DFT results

According to r2SCAN+rVV10, Cu$_{2}$SnSe$_{2}$S (Cc) has a calculated E$_{gap}$ of 0.00 eV.
At the a hydrogen-like model (on r2SCAN's band mass) level, a Zn$_{Al}$ center in ordered Ga$_{0.875}$Al$_{0.125}$As (F-43m) (remark: a hydrogen-like estimate) shows an acceptor ionization energy ΔE$_{A}$ from the valence band edge of 0.04 eV and a deepest defect transition level, from the nearer of the VBM and CBM of 0.04 eV.
At the r²SCAN level, Y3ZrN4 (Cmmm) shows a shear modulus μ of 144 GPa and a modulus of elasticity in tension of 345 GPa.
According to r²SCAN, ZnTiN2 (P63/mmc) has a volume per atom of 9.8 A^3/atom.
According to r2SCAN+rVV10, Na3ErBr6 (P21/c) (remark: 4f moments left out) has a net magnetization of 0.00 μB per atom.
According to r²SCAN, AgVOF4 (P21/c) has a ΔH$_{f}$ of -2.48 eV atom⁻¹.
At the r²SCAN level, S12A7 (P1) shows a ρ of 3.45 g/cc, a ΔE vs. competing phases of 13 meV atom⁻¹ and an E$_{coh}$ of 6.07 eV atom⁻¹.
According to r2SCAN+rVV10, the (110) surface of ScZr4Te4 (I4/m) has a γ$_{surf}$ of 0.71 J/m^2.
According to r²SCAN, bcc cobalt (1 1 0) has an E$_{vac}$ − E$_{F}$ of 4.91 eV. In experiments on Co (phase not stated), the work function is 5 eV (clean surface in vacuum).
According to r²SCAN, HfZr2Bi3 (Cmcm) has a shear modulus μ of 54 GPa and a modulus of elasticity in tension of 135 GPa.
At the r²SCAN level, Ti$_{15}$SiO$_{32}$ (P1) shows a ρ of 4.52 g/cc, a ΔE vs. competing phases of 67 meV atom⁻¹ and an E$_{coh}$ of 6.69 eV atom⁻¹.
At the B3LYP level, Zn$_{15}$SnO$_{16}$ (Cm) shows a volume per atom of 12.7 A^3/atom.
According to DD-r2SCANH with spin-orbit coupling, AgInSeS (I2$_{1}$2$_{1}$2$_{1}$) has a calculated E$_{gap}$ of 1.41 eV.
According to HSE, CdSiP2 (I-42d) has a calculated minimum direct energy gap of 1.98 eV and a bandgap calculated with spin–orbit coupling (SOC) of 1.98 eV. Experiment gives it a smallest direct gap of 2.71 eV (chalcopyrite, 90 K, thermoreflectance) and a band gap of 2.2 eV (chalcopyrite, 298 K).
According to DD-r2SCANH with spin-orbit coupling, AgZn$_{2}$InS$_{4}$ (I-42m) has a calculated E$_{gap}$ of 2.61 eV. As measured, Ag0.5In0.5ZnS2 (alloy) has an optical gap of 1.95 eV (solid solution of ZnS and AgInS2).
According to r2SCAN+rVV10, Cd2TeS (P-4m2) has a net magnetization of 0.00 μB per atom.